| Formula | Space group | Theory | net magnetization [μB/atom] |
|---|---|---|---|
| Zn2(O2)F4 | Cm | r²SCAN+rVV10 | 0.00 |
| orthorhombic Ge1 Mn4 P1 | Pnma | DFT-r2SCAN | 0.27 |
| Mn2Fe3W(PO4)6 | R3 | r²SCAN+U | 0.11 |
| cubic Sc1 Zn4 Zr1 | F-43m | DFT-r2SCAN | 0.33 |
| hexagonal Co1 Ir1 Nb1 | P6_3/mmc | DFT-r2SCAN | 0.00 |
| cubic Ba2 Mg1 O6 Ta1 | Fm-3m | DFT-r2SCAN | 0.10 |
| orthorhombic Ir1 La1 Ni4 | Cmmm | DFT-r2SCAN | 0.28 |
| monoclinic Ba1 Co1 O6 Se2 | C2/c | r²SCAN+U | 0.00 |
| monoclinic Np1 O6 Sr2 Tl2 | C2/m | DFT-r2SCAN | 0.09 |
| GdScO3 | P63/mmc | DFT-r2SCAN | 0.00 |
| monoclinic Ac2 Rb3 S6 U1 | C2/m | r²SCAN+rVV10 | 0.25 |
| hexagonal Fe6 Si6 Y1 | P6/mmm | DFT-r2SCAN | 0.00 |
| triclinic C16H20Cl2CuN8O6 | P-1 | r²SCAN+rVV10 | 0.02 |
| EuCd | Pm-3m | DFT-r2SCAN | 0.00 |
| orthorhombic Cs2 Np2 O7 | Pbam | r²SCAN+U | 0.00 |
| orthorhombic Fe1 Li1 N2 Na2 | Ibam | r²SCAN+rVV10 | 0.00 |
| cubic C1 Pu3 Sb1 | Pm-3m | DFT-r2SCAN | 3.35 |
| Ba6NiPd | P-31c | DFT-r2SCAN | 0.06 |
| Heusler compound Ru2CrSi | - | DFT-r2SCAN | 0.00 |
| Rb2CrU2S6 | C2/m | r²SCAN+rVV10 | 0.73 |
| rhombohedral Ce1 Rb1 S1 Te1 | R3m | r²SCAN+rVV10 | 0.00 |
| cubic K4 Np3 O12 Sc1 | Im-3m | DFT-r2SCAN | 0.00 |
| orthorhombic Ce1 La1 S1 Se2 | Cmcm | r²SCAN+rVV10 | 0.20 |
| trigonal Cl8 Cu1 Mn2 Tl3 | P-3m1 | r²SCAN+U+rVV10 | 0.00 |
| Ca2PdAlO6 | P21/c | DFT-r2SCAN | 0.00 |
| rhombohedral Ce1 I6 Li2 Na1 | R3 | r²SCAN+U | 0.10 |
| tetragonal Ga1 Ni12 Sn3 | P4/mmm | DFT-r2SCAN | 0.09 |
| URuAsO | P4/nmm | DFT-r2SCAN | 0.00 |
| orthorhombic Bi1 Br1 Mn1 Se2 | Pnma | r²SCAN+rVV10 | 0.00 |
| ZrCrFe | Amm2 | DFT-r2SCAN | 0.30 |
| Ba2ZnAl2 | Immm | DFT-r2SCAN | 0.15 |
| monoclinic C8H23Cl2N3V | Cc | r²SCAN+rVV10 | 0.03 |